Compound	Symmetry	Case	Theory	Result
theta-Al2O3	C2/m	Hf on Al's site next to a vacancy of O, charge 0, spin 1/2, on the Al site with 6 O at a mean 1.93 Å and the O site with 3 Al at a mean 1.79 Å, about Cs symmetry	HSE06	net unpaired spin on all aluminum atoms combined 0.29 electrons; net unpaired spin on all hafnium atoms combined 0.48 electrons; net unpaired spin on all oxygen atoms combined 0.24 electrons
aluminum nitride (AlN)	-	defect pair of a zirconium atom occupying an aluminum lattice site and a sulfur atom occupying a nitrogen lattice site, q = +1, S = 1/2, approximate Cs symmetry	r2SCAN on HSE06 geometries	net unpaired spin on all aluminum atoms combined 0.17 electrons; net unpaired spin on all nitrogen atoms combined 0.19 electrons; net unpaired spin on all sulfur atoms combined 0.07 electrons; net unpaired spin on all zirconium atoms combined 0.57 electrons